At the r2SCAN+rVV10 level, Zn₂Te₃O₈ (C2/c, No. 15) shows a K_0 of 55 GPa. At the DFT-r2SCAN level, Ba₂NbO₄(001) surface (I4/mmm, No. 139) shows a vacuum work function of 2.28 eV. At the r2SCAN+U level, ZnCrP2O7 (P21/c) (remark: the magnetic order is undecided) shows a total magnetic moment per atom of 0.00 μ_B/atom. At the DFT-r2SCAN level, Mn₅Fe₂ (C2/c, No. 15) shows a highest magnetic moment on any atom of 3.58 Bohr magnetons, a magnetisation μ_0M of 0.00 T and an abs((N_↑ − N_↓)/(N_↑ + N_↓)) at E_F of 0.00 %.